Calculated properties

formula & case & method & remark & reaction energy (from the separated reactants to the adsorbed products) [eV] \\
\hline
amorphous HfO$_{2}$ with 6.7 OH per 100 Å² of surface & reaction HfCl4 → HfCl3* + Cl* at a full inhibitor layer of pivalic acid (bound by tBuCOOH + OH* → C5H9O2* + H2O; 3.3 per nm²), less one molecule per cell,, supercell area of 1.19 nm² & HSE06-D3(BJ)//r2SCAN+rVV10 & not checked against measurements; in the adsorbed product the ligand only bridges to the surface; one patch of a glass that a learned potential made & -2.26 \\